According to r2SCAN with HSE06 band edges, P vacancy in Li2Mg2P3O9N [P213] (in equilibrium with the phases into which the crystal would decompose) has a formation energy with Fermi level at valence band top (charge +1) of 7.52 eV, a formation energy with Fermi level at valence band top (charge 0) of 11.24 eV, a formation energy with Fermi level at valence band top (charge -2) of 17.03 eV and a formation energy with Fermi level at valence band top (charge -3) of 21.14 eV.

According to hybrid DFT (HSE06), ordered Ge0.3125Si0.6875 (001) [Cm] (outermost layer Ge, subsurface Ge and Ge, from the bulk band edges) has an electron affinity of 3.69 eV.

According to DFT (r2SCAN), the (110) surface of La3Sn [Pm-3m] (ending in half a plane of LaSn over 2 La) has a tensile surface stress averaged over directions of 1.2 N/m.

At the DFT (r2SCAN) level, a neutral vacant manganese site (Va_Mn) in full-Heusler Co2MnAl (Mn-rich limit) (remark: ends as Co on Mn's site beside a vacancy of Co) shows a unrelaxed formation energy of 3.49 eV and a change of net moment of 3.1 μB.

According to hybrid DFT (HSE06), a native oxygen interstitial (O_i) in thoreaulite (SnTa2O6) (remark: further charges may be stable) has a transition level above valence band (0/-2) of 1.64 eV and a transition level below conduction band (0/-2) of 1.39 eV.

According to r2SCAN with HSE06 band edges, phosphorus on the nitrogen site (P_N) in β-Ca3N2 has a unpaired electrons (charge +1) of 1 and a unpaired electrons (charge 0) of 0.00.

At the r2SCAN+rVV10 level, Cu2As2Se5 [C2/m] shows an exfoliation energy of 20.6 meV/Å², an exfoliation energy of 52 meV/atom, a layer states at Fermi level of 0.31 per eV per atom, a layer work function of 5.17 eV and a layer thickness between outermost nuclei of 6.15 Å.

At the r2SCAN+rVV10 level, the (100) surface of U(P2S6)2 [I41/a] (ending in PS over S, from the bulk band edges) shows an electron affinity of 5.20 eV.